DFT results

HSE predicts that Hg on Hf's site in monoclinic HfO2 (space group P21/c) (net spin 0 μB at charge +2 and 1 μB at charge +1) (remark: such values missed their lab check) has a structural relaxation energy of the q = +2 state from the atomic positions of the q = +1 state of 1.05 eV, a SHR in charge state +2, from the geometry of charge state +1 of 34, a ħΩ (charge +2, +2/+1 configuration coordinate) of 25 meV, a structural relaxation energy of the q = +1 state from the atomic positions of the q = +2 state of 1.21 eV, a SHR in charge state +1, from the geometry of charge state +2 of 42 and a ħΩ (charge +1, +2/+1 configuration coordinate) of 24 meV.

r²SCAN gives the Va_Ga–Va_N center in wurtzite gallium nitride (net magnetization 0 μB (q = 0), 1 μB (q = -1)) (remark: a lower electronic state was found; such values missed their lab check) a structural relaxation energy of the q = 0 state from the atomic positions of the q = -1 state of 0.91 eV, a SHR in charge state 0, from the geometry of charge state -1 of 42, a ħΩ (charge 0, 0/-1 configuration coordinate) of 19 meV, a structural relaxation energy of the q = -1 state from the atomic positions of the q = 0 state of 1.33 eV, a SHR in charge state -1, from the geometry of charge state 0 of 50 and a ħΩ (charge -1, 0/-1 configuration coordinate) of 25 meV.

HSE gives interstitial Mg in diamond cubic Si (space group Fd-3m) (net spin 1 μB at charge +1 and 0 μB at charge 0) (remark: depends on the cell's size; such values missed their lab check) a structural relaxation energy of the q = +1 state from the atomic positions of the q = 0 state of 0.00 eV, a SHR in charge state +1, from the geometry of charge state 0 of 0.10, a ħΩ (charge +1, +1/0 configuration coordinate) of 33 meV, a structural relaxation energy of the q = 0 state from the atomic positions of the q = +1 state of 0.00 eV, a SHR in charge state 0, from the geometry of charge state +1 of 0.10 and a ħΩ (charge 0, +1/0 configuration coordinate) of 32 meV.

DD-r2SCAN predicts that the Os_Si defect in β-silicon nitride (space group P6₃/m) (total spin moment of 1 μB in the -1 charge state and 0 μB in the -2 charge state, with a metastable structure in the -1 charge state) (remark: one charge is never the lowest (negative U); the spin is unsure; such values missed their lab check) has a structural relaxation energy of the q = -1 state from the atomic positions of the q = -2 state of 0.81 eV, a SHR in charge state -1, from the geometry of charge state -2 of 22, a ħΩ (charge -1, -1/-2 configuration coordinate) of 30 meV, a structural relaxation energy of the q = -2 state from the atomic positions of the q = -1 state of 0.86 eV, a SHR in charge state -2, from the geometry of charge state -1 of 23 and a ħΩ (charge -2, -1/-2 configuration coordinate) of 31 meV.